Calculations on substitutional O on the N site paired with substitutional O on the N site (O_N–O_N) in wurtzite AlN (charge +1, spin 1/2, about Cs symmetry, nucleus: Al with 4 N at 1.88 to 1.90 Å, 5.3 Å from the atom with the most spin) with r2SCAN on HSE06 geometries (remark: this charge is never the stable one; the isotropic part lacks core polarization) yield an isotropic ²⁷Al HFCC of 43.4 MHz and an axial part b of the aluminum-27 hyperfine interaction (A∥ = A_iso + 2b) of 2.13 MHz.
With LAK on r2SCAN geometries, we obtain for an In atom (bonded to 5 O; to 6 O without the defect; 3.21 Å from the defect) at an O vacancy (charge +2; the missing O was bonded to 3 Ga; nearest metals Ga at 2.1 Å, Ga at 2.4 Å, Ga at 2.5 Å, In at 3.2 Å and Ga at 3.3 Å) in amorphous ternary oxide containing indium and gallium in a mole ratio of 1 to 2 (remark: such values missed their lab check, which had only other elements; a learned potential made the glass) a C_Q(¹¹⁵In) of -366 MHz.
With PBEsol ΔSCF on r2SCAN geometries, we obtain for Be on Si's site next to Cl on C's site in 4H-SiC (P63mc) (4H polytype, charge -1, on the Si site with 4 C at 1.88 to 1.89 Å and the C site with 4 Si at 1.88 to 1.90 Å, atom: Si with 3 C at 1.85 Å and 3 Si at 2.47 to 2.49 Å, 2.6 Å from the defect) (remark: such values missed their lab check; the frozen core may make Si's shifts 10 to 20% too large) a Si 2p binding energy shift with respect to the corresponding site in the pristine bulk of -1.30 eV and a ΔE_B(Si 2p) relative to the perfect-crystal Si site average of -1.32 eV.
Calculations on NiAl (110) surface, bare before adsorption, with 26.0 × 10¹⁴ O atoms/cm² adsorbed (A = 0.92 nm² per surface cell) with r2SCAN+rVV10 (remark: a rebuilt layer, which a real surface needn't reach) yield a mean Bader charge of lifted surface Al bonded to 4 O from the added atoms, before modification of 2.00 e, a mean Bader charge of lifted surface Al bonded to 4 O from the added atoms, after modification of 2.55 e, an average length of the intact Al–Ni back bonds before surface modification (lifted surface Al bonded to 4 added O) of 2.411 Å and an average post-modification Al–Ni bond distance over the unbroken backbonds of lifted surface Al coordinated to 4 added O of 2.695 Å.
With HSE06, we obtain for substitutional Y on the Hf site paired with interstitial H (Y_Hf–Hᵢ) in monoclinic HfO₂ (P2₁/c) (charge +1, spin 1/2, about C1 symmetry, nucleus: Hf with 7 O at 2.06 to 2.19 Å, 2.17 Å from the atom with the most spin) (remark: the isotropic part lacks core polarization) a hafnium-177 hyperfine interaction tensor eigenvalue closest to zero of -15.5 MHz, an intermediate-magnitude principal value of the ¹⁷⁷Hf hyperfine tensor of -16.7 MHz and a ¹⁷⁷Hf HFC principal value A_ii (greatest in magnitude) of -18.1 MHz.
With PBEsol on r2SCAN geometries, we obtain for Bi diffusing by the vacancy mechanism in Ag (Fm3̄m) (substituting for Ag, as a complex with a vacant Ag site) (remark: not checked against measurements) a migration barrier in all three dimensions of 0.74 eV, a highest transition-state energy among the impurity hops, referenced to the ground-state impurity–vacancy complex of 0.47 eV and a binding energy of the solute–vacancy pair (positive values mean binding) of 0.20 eV.
Calculations on the reaction Co(EtCp)2* → Co(cyclo[C(CHCH3)CHCHCHCH])(EtCp)* + H* on Si-terminated CoSi2(111) precovered with 4.0 CH3 per nm² (1.49 nm² cell) with optB88-vdW//rev-vdW-DF2 (remark: the same calculation in rev-vdW-DF2 missed its lab check on clean surfaces' barriers) yield a transition-state energy relative to that on the clean surface, both referenced to the gas phase of 0.23 eV.
Calculations on interstitial C in a stack of amorphous HfO2 between TiN(001) electrodes (in the electrode's outer plane at interface 1, 8.6×10¹³ per cm²) with r2SCAN (remark: one site in one model; only its sign was checked against measurements) yield a change in n-type Schottky barrier height, ΔSBH_n (positive with rising EWF) of 0.16 eV.